Calculated properties

PBEsol on HSE06 geometries gives La on Al's site next to interstitial Cu in alpha-Al2O3 (space group R-3c) (charge +3, spin 1, about C1 symmetry, nucleus: Cu with 6 O at 1.87 to 1.93 Å and 1 Al at 2.27 Å, part of the defect and with the most spin) (remark: transition-metal guests' couplings missed their lab check; much of the isotropic part may be the PAW potential's error; the orbital term is left out, and may be large) a ⁶³Cu isotropic hyperfine constant of -170 MHz.
DD-PBE0 on HSE06 geometries gives Cu substituting for Zn adjacent to an O-site vacancy in zincite (zinc(II) oxide) (charge 0, spin 1/2, about Cs symmetry, nucleus: Cu with 3 O at 1.91 to 1.95 Å, part of the defect and with the most spin) (remark: transition-metal guests' couplings missed their lab check; this charge is never the stable one; much of the isotropic part may be the PAW potential's error; the orbital term is left out, and may be large) a ⁶³Cu isotropic hyperfine constant of -231 MHz.
PBEsol on HSE06 geometries predicts that Cu substituting for Ga in zinc-blende gallium(III) phosphide (space group F-43m) (charge 0, spin 1, about C3v symmetry, nucleus: Cu with 4 P at 2.27 to 2.32 Å, part of the defect and with the most spin) (remark: transition-metal guests' couplings missed their lab check; sensitive to the k-mesh; much of the isotropic part may be the PAW potential's error; rough, as it's sensitive to the k-mesh; the orbital term is left out, and may be large) has a ⁶³Cu isotropic hyperfine constant of -37.8 MHz.
DD-PBE0 on HSE06 geometries predicts that Cu substituting for Y in cubic yttrium(III) oxide (space group Ia-3) (charge -1, spin 1/2, on the Y site with 6 O at a mean 2.28 Å, about C1 symmetry, nucleus: Cu with 4 O at 1.96 to 2.13 Å, part of the defect and with the most spin) (remark: transition-metal guests' couplings missed their lab check; much of the isotropic part may be the PAW potential's error; the orbital term is left out, and may be large) has a ⁶³Cu isotropic hyperfine constant of -320 MHz.